First-principles data

Compound	Functional	Adatom–Ir bond length (shortest) at the lowest-barrier diffusion transition state [angstrom]	zTS − z_top(clean) for the lowest-barrier hop [angstrom]	Bader charge at the saddle point of the lowest-barrier hop [e]	Size of the adatom's Hirshfeld spin moment at the activated state of the easiest hop [Bohr magnetons]
lone iridium adatom on Ir(110)	DFT (PBEsol)	2.41	1.25	-0.08	0.00